First-principles data

TASK run on O-vacancy–2H complex near the interface of an orthorhombic Hf0.5Zr0.5O2(100) layer on amorphous SiO2, 1.9 Å deep in a-SiO2, measured from interface 1 (remark: one site in one model; a metastable level in HSE06; the passivant doesn't stay bonded at the defect; the same calculation in HSE06 missed its lab check) finished: transition level above valence band of orthorhombic Hf0.5Zr0.5O2 (+2/+1) = 5.04 eV, transition level above valence band of orthorhombic Hf0.5Zr0.5O2 (+1/0) = 0.66 eV, transition level above valence band of orthorhombic Hf0.5Zr0.5O2 (0/-1) = 5.00 eV, transition level above valence band of orthorhombic Hf0.5Zr0.5O2 (-1/-2) = 3.65 eV
r2SCAN run on an O vacancy with added 2 F near the interface of orthorhombic Hf0.5Zr0.5O2(100) on amorphous Al2O3, 0.7 Å into the amorphous Al2O3 from interface 1 (remark: one site in one model; a metastable level in HSE06; the glass itself may hold the carrier; the same calculation in HSE06 missed its lab check) finished: transition level above valence band of orthorhombic Hf0.5Zr0.5O2 (+1/0) = 0.59 eV